Compound	Symmetry	System	experiment	Method	Remark	Result
clean Si(001)-2×1, strained by +1.5% in its plane	-	reaction Si2H6(g) → Si2H5* + H* (dissociative adsorption) at the two atoms of one dimer (bare Si and bare Si), 2.44 nm² cell	-	rev-vdW-DF2//r2SCAN+rVV10	not checked against measurements	E$_{ads}$ before reaction (negative = bound) -0.62 eV; energy of the product relative to the separated reactants -2.33 eV
the reaction Rh(hfac)* + O* → Rh(CF3C(O)CC(CF3)O)* + OH* on Rh(211)	-	hfac: hexafluoroacetylacetonate	-	harmonic transition-state theory on rev-vdW-DF2	this method missed its lab check on barriers	log10 of the site-normalized forward rate constant in s⁻¹ at unit coverages, 200 °C -6.5; log10 of the site-normalized forward rate constant in s⁻¹ at unit coverages, 300 °C -3.1; log10 of the site-normalized forward rate constant in s⁻¹ at unit coverages, 400 °C -0.6; log10 of the reverse reaction rate per site in s⁻¹ at unit coverages and 300 °C -4.5
Pt7Cu	Fm-3m	-	a = 7.789 Å (kitagohaite, Ca7Ge type, powder XRD)	PBEsol	-	lattice parameter along the a axis 7.7642 Å
complex of Rh(SiH3)(PF3)2 with SiH3Cl resulting from gas-phase silyl group transfer between RhCl(PF3)2 and Si2H6	-	singlet	-	r2SCAN-D4//ωB97X-D3(BJ)	not checked against measurements	H(298 K) − ΣH(free reactants, 298 K) -140.9 kJ mol⁻¹